Crystal	Space group	System	Functional	Remark	M_tot per cell [Bohr magnetons]	Largest on-site spin moment [Bohr magnetons]
monoclinic yttrium niobate	P2/c	Mo substituting for Nb, substituted fraction x = 1/4	mBJ	-	1	0.810
Ge3Si3N8	Pm	C substituting for N (site 3 of 8), 1 in 16	LDA	-	1	0.384
trigonal LiCrAsBr	P3m1	neutral missing As atom, 36 atoms per supercell	PBE+U	-	30	3.970
InGaSe2	P3m1	Zn substituting for Ga (site 1 of 2), 1 in 8	optB88-vdW	doubtful	0.000	0.000
rhombohedral GaAl6P5As2	R3m	neutral missing Al atom (site 3 of 6), 42 atoms per supercell	r2SCAN+D4	doubtful: the moment doesn't fit the electron count, so bands are partly filled on this k-mesh	2.898	0.333
monoclinic Li3LaCSe	Cm	As substituting for Se, substituted fraction x = 1/4	vdW-DF-cx	doubtful	0.142	0.062
SiO2	P1	neutral F interstitial, 24-atom cell	GGA-PBE	-	1	0.660
trigonal YSc2In3N6	P3m1	neutral missing Sc atom (site 1 of 2), 36 atoms per supercell	GGA-PBE	doubtful: the moment doesn't fit the electron count, so bands are partly filled on this k-mesh	2.459	0.287